First-principles data

At the PBEsol level, V2Ti2O7 (C2/m) shows a cell volume per atom of 12 A^3/atom.
At the HSE06 level, AuPd$_2$Fe (P4/mmm, tetragonal) shows a DOS within ~0.2 eV of E$_F$ of 0.350 states/eV per atom and a spin polarisation near the Fermi level of -37.25 %.